DFT results

## C2H2(ads) → 2 CH(ads) on NiAl(100) with Al termination
r2SCAN+rVV10//rev-vdW-DF2 results
remark: not checked against measurements
energy of reaction with all species adsorbed separately: -0.26 eV

## reaction Hf(CH3)Cp2* → Hf(CH3)(Cp)* + (Cp)* on Hf/N-terminated HfN(100)
rev-vdW-DF2 results
remark: this method puts whole depositions too far uphill
energy of reaction with all species adsorbed separately: -0.70 eV

## *HCHO → *CH2 + *O on the Si/Ti-terminated Ti5Si3(0001) facet
r2SCAN+rVV10//rev-vdW-DF2 results
remark: not checked against measurements; run without spin, with rev-vdW-DF2's change with spin added; the program warned about an electronic state; an adsorbed atom has sunk below the surface
energy of reaction with all species adsorbed separately: -2.79 eV

## hydroxylated m-HfO2(001) surface with 7.6 nm⁻² of bridging OH, reaction O-H* + O-Sn(NMe2)3* → (O)2Sn(NMe2)2* + HNMe2 (later ligand exchange; following O-H* + Sn(NMe2)4 → O-Sn(NMe2)3* + HNMe2; the grafted Sn is bonded to two O and one OH of the surface), 1.06 nm² cell
r2SCAN+rVV10 results
remark: not checked against measurements
energy of the separated products relative to the initial state: 0.53 eV
ΔE_rxn to the adsorbed products, prior to product desorption: -0.70 eV
energy of desorption of the volatile reaction product: 1.23 eV

## loss of one F atom from adsorbed SiF2I2 to the surface, forming SiFI2* and F*, on Si-terminated Mo5Si3(110)
RPBE//rev-vdW-DF2 results
remark: not checked against measurements
energy of reaction with all species adsorbed separately: -0.37 eV

## amorphous La2O3, reaction La-O + H2 → La-H + H-O of one molecule with one La-O bond, at one 2.86 Å bond picked as typical, with the attacked La bonded to 8 O, and the leaving O to 4 La at angles of 92°, 93° and 159° to the bond
r2SCAN on r2SCAN+rVV10 geometries results
remark: the same calculation in r2SCAN+rVV10 missed its lab check on reaction energies; a learned potential made the glass; other bonds change too; the search is unsure in glasses with a metal; the molecule falls apart with no barrier
energy of the product minus that of the free molecule plus the empty glass: 0.55 eV

## otherwise bare Ge0.875Sn0.125(001)-2×1 surface, biaxially strained by −1.9% to match the in-plane lattice of Ge, reaction Cl* + H* → HCl(g) (recombinative desorption) at neighbouring atoms of two dimers in one row (Ge-Cl and Ge-H), 2.56 nm² cell
rev-vdW-DF2//r2SCAN+rVV10 results
remark: not checked against measurements; a state with two lone dangling bonds may have a lower, spin-polarized form; one random arrangement of the alloy
E_rxn to fully separated products: 1.47 eV
reaction energy with products still adsorbed: 1.23 eV
desorption energy of the volatile product: 0.24 eV

## splitting of an adsorbed H2 molecule into 2 H adatoms on O-precovered Mo(321), O coverage 10.8 nm⁻², 1.11 nm² cell
RPBE//rev-vdW-DF2 results
remark: not checked against measurements
energy of reaction with all species adsorbed separately: -0.99 eV

## Rh(100) surface step *Rh(acac)2 + *O → *Rh(CH3C(O)CHC(CH2)O)(acac) + *OH, acac: acetylacetonate
rev-vdW-DF2 results
remark: this method puts whole depositions too far uphill
energy of reaction with all species adsorbed separately: -0.41 eV

## decomposition AlH2(CH3)* → AlH2* + CH3* on CuAl(001) in its η2 phase (Al/Cu-terminated, axes b < c < a)
RPBE//rev-vdW-DF2 results
remark: this method puts whole depositions too far uphill
energy of reaction with all species adsorbed separately: 0.27 eV

## breakdown of CH3CH(CH)NCHCNC(CH3)CH3 already adsorbed on Co/Si-terminated CoSi2(110) into CH3C(CH3)NCCHN* and CH3CHCH*
RPBE//rev-vdW-DF2 results
remark: not checked against measurements
energy of reaction with all species adsorbed separately: -0.58 eV

## (101) surface of α-cristobalite SiO2 with a single-silanol density of 4.9 nm⁻², etch step (*NH)SiF2(CH3) + HF(g) + NH3(g) → *NH2 + NH3(g) + SiF3(CH3)(g) (HF breaking the last Si-N back bond, with NH3 as the proton's relay), 1.63 nm² cell
RPBE//r2SCAN+rVV10 results
remark: not checked against measurements
ΣE(isolated products) − ΣE(isolated reactants): -0.82 eV
reaction energy from separated reactants to separated products at the most favorable site found: -0.89 eV
ΔE_rxn from isolated reactants to adsorbed products (before desorption): -0.62 eV

## Si4O5N2 in non-crystalline form, reaction Si-N + HBr → Si-Br + H-N of one molecule with one Si-N bond, at one 1.75 Å bond picked for a low transition state, with the attacked Si bonded to 2 O and 2 N, and the leaving N to 3 Si at angles of 115° and 129° to the bond
PBE0-D3(BJ) on r2SCAN+rVV10 geometries results
remark: the same calculation in r2SCAN+rVV10 missed its lab check on reaction energies; a learned potential made the glass; the attacked bond doesn't fully break
energy of the product minus that of the free molecule plus the empty glass: -0.30 eV

## TeO2 in non-crystalline form, reaction Te-O + H2O → Te-OH + H-O of one molecule with one Te-O bond, mean over 3 typical bonds
rev-vdW-DF2 on r2SCAN+rVV10 geometries results
remark: the same calculation in r2SCAN+rVV10 missed its lab check on reaction energies; a learned potential made the glass; many such bonds gave no path; at some sites the attacked bond doesn't fully break
energy of the product minus that of the free molecule plus the empty glass: 0.27 eV

## O2* → 2 O* on CO-precovered Ir(111) (7.8 CO/nm²), 1.03 nm² cell
rev-vdW-DF2 results
remark: not checked against measurements
energy of reaction with all species adsorbed separately: -2.16 eV

## a-Si3N4 with 4.3 NH2/nm² and 4.3 NH/nm², etch step (*N)2SiF2 + HF(g) → (*N)SiF3 + *NH (HF breaking the Si-N back bond, with a neighbouring group of the surface as the proton's relay; once the site has reacted with 1 HF), at the Si that starts bonded to F at 1.59, F at 1.60, N at 1.72 and N at 1.73 Å, whose 1.73 Å bond breaks, 1.16 nm² cell
RPBE//r2SCAN+rVV10 results
remark: not checked against measurements; its edge-sharing tetrahedra may be unusually reactive; one patch of a glass that a learned potential made; one site of one small amorphous model; the surface is metastable, as it has a lower form
reaction energy ΔE_r (product relative to isolated reactants): -1.12 eV

## cyclo[CH(SiCl3)CHCHCHCH](ads) → Cp(ads) + SiCl3(ads) on Si-terminated ZrSi2(021), axes c < a < b
r2SCAN+rVV10//rev-vdW-DF2 results
remark: not checked against measurements
energy of reaction with all species adsorbed separately: -0.39 eV

## InN(0001) with co-adsorbed H on surrounding sites, reaction CH3* + H* → CH4(g) (recombinative desorption) at two neighbouring top atoms (In-CH3 and In-H), H on three top atoms in four, 1.30 nm² cell
rev-vdW-DF2//r2SCAN+rVV10 results
remark: not checked against measurements
E_rxn to fully separated products: 0.15 eV

## unpassivated Co(0001) surface, reaction Cl* + SiH3* → SiH3Cl (ligand's removal by a reducing agent's fragment; following SiH3Cl → SiH3* + Cl*; the grafted Si is bonded to three Co of the surface), 0.84 nm² cell
r2SCAN+rVV10 results
remark: not checked against measurements
E_rxn to fully separated products: 2.59 eV

## Pt(CH3)2(CO)2(a) → Pt(CH2)(CH3)(CO)2(a) + H(a) on the Pt(111) facet
rev-vdW-DF2 results
remark: this method puts whole depositions too far uphill; a bond is so stretched that an adsorbate may be little more than its pieces; a ligand is bound by another atom than usual
energy of reaction with all species adsorbed separately: -0.31 eV

## amorphous Ta2O5, reaction Ta-O + H2S → Ta-SH + H-O of one molecule with one Ta-O bond, at one 1.94 Å bond picked for a low product, with the attacked Ta bonded to 6 O, and the leaving O to 2 Ta at an angle of 133° to the bond
PBE0-D3(BJ) on r2SCAN+rVV10 geometries results
remark: the same calculation in r2SCAN+rVV10 missed its lab check on reaction energies; a learned potential made the glass; other bonds change too; the search is unsure in glasses with a metal; the attacked bond doesn't fully break
energy of the product minus that of the free molecule plus the empty glass: -0.19 eV

## the reaction cyclo[CH2CH2CHCHCH]* → CpH* + H* on Al-terminated D023-ZrAl3(110)
RPBE//rev-vdW-DF2 results
remark: not checked against measurements
energy of reaction with all species adsorbed separately: 0.32 eV

## Si0.5Ge0.5(100)-(2×1), with one H on each dimer atom, etch step H(g) → H (on its neighbour Ge), with the surface's Ge-Ge parted (the first reaction of H• near the Si-Ge back bond of (*Ge)(*Si)SiH2; once the site has reacted with 1 H2), near the site: one Ge atom starts bonded to Si at 2.39, Ge at 2.43, Ge at 2.44, Ge at 2.45 Å, 1.22 nm² cell
r2SCAN+rVV10 results
remark: not checked against measurements; one random arrangement of the alloy
ΔE from the separated reactants to the product: -0.89 eV

## GeS2 in non-crystalline form, reaction Ge-S + H2S → Ge-SH + H-S of one molecule with one Ge-S bond, at one 2.42 Å bond picked for a low product, with the attacked Ge bonded to 2 S, and the leaving S to 2 Ge at an angle of 89° to the bond
r2SCAN on r2SCAN+rVV10 geometries results
remark: the same calculation in r2SCAN+rVV10 missed its lab check on reaction energies; a learned potential made the glass; other bonds change too; the search may have missed a lower form
energy of the product minus that of the free molecule plus the empty glass: 0.13 eV